Simulation summary

DFT-r2SCAN predicts that MgSnAsP (space group I2_12_12_1) has an ion-clamped dielectric constant (r²SCAN) of 8.83.
DFT-r2SCAN gives a (2 0 1)-oriented Mn3Ga4 surface (space group C2/m) a γ_surf of 1.21 J/m2.
DFT-r2SCAN gives a (1 0 1)-oriented InGa2P3 surface (space group Cc) a γ_surf of 0.82 J/m2.
r2SCAN+U+rVV10 predicts that the (001) surface of CaFeO2 (space group P-421m) has a γ_surf of 1.29 J/m2.
DFT-r2SCAN gives a (1 1 1)-oriented Zr3Zn3O surface (space group Fd-3m) a γ_surf of 1.64 J/m2.
DFT-r2SCAN predicts that Mn2Si (space group I4/mmm) has an elastic shear modulus of 90 GPa and a Young's modulus of 215 GPa.
DFT-r2SCAN predicts that the neutral zinc vacancy in CdZn4Te5 (space group I-4) (Zn-rich) has an energy of formation of 2.61 eV.
DFT-r2SCAN gives a (10-12)-oriented CoSn surface (space group P6_3/mmc) a vacuum work function of 4.22 eV.
r2SCAN+U gives a (1 1 0)-oriented wolframite nickel tungstate surface a γ_surf of 1.00 J/m2.
DFT-r2SCAN gives a (1 1 -2)-oriented Mn4FeGa surface (space group C2/m) a γ_surf of 1.72 J/m2.
DFT-r2SCAN predicts that the (110) surface of Zr4CoBi2 (space group I4/mcm) has an adsorption energy of the undissociated NH3 molecule with the r²SCAN meta-GGA of -0.95 eV.
derived from a search for surface states (r2SCAN) gives Cu4CdZnGe2S8 (space group P-42m) a semi-local surface gap normalised to the bulk value, E_g,surf/E_g,bulk of 100 %.
DFT-r2SCAN predicts that a (1 1 0)-oriented inverse perovskite Nd3PbN surface has a γ_surf of 0.98 J/m2.
a search for surface states (r2SCAN) gives BaPb(BO3)2 (space group R-3) (face: (1 0 4), atoms: as cut) a calculated energy gap at the crystal face of 0.69 eV.
DFT-r2SCAN predicts that the (110) surface of TaV (space group Cmmm) has a γ_surf of 2.63 J/m2.
r2SCAN+rVV10 predicts that Al2Hf5N3 (space group R-3m) has a volume of 14.7 A^3/atom.